Computed values

α-quartz SiO2(0001) with 9.7 F per nm², etch step (*O)2SiF2 + F(g) → (*O)SiF3 + *O• (F• breaking the Si-O back bond, from the Si side), 1.44 nm² cell by r2SCAN+rVV10 => difference in zero-point energy between the transition state and the adsorbed state (TS minus adsorbed) -0.02 eV, ZPE correction to E_TS (referenced to separated reactants) 0.00 eV, change in zero-point energy on adsorption, before reaction 0.03 eV, ΔE_ZPE for the reaction, from isolated reactants to product 0.03 eV
fluorinated β-Ga2O3(010) with 11.6 F/nm², ligand transfer F* + Ga(NMe2)3 → NMe2* + GaF(NMe2)2, which hands NMe2 to a top Ga atom (originally bonded to 3 F and 2 O), surface area of 1.37 nm² per cell by r2SCAN+rVV10 (remark: the surface is metastable, as it has a lower form) => difference in zero-point energy between the transition state and the adsorbed state (TS minus adsorbed) -0.01 eV, ZPE correction to E_TS (referenced to separated reactants) 0.00 eV, change in zero-point energy on adsorption, before reaction 0.01 eV, change in zero-point energy from the separated reactants to the separated products -0.01 eV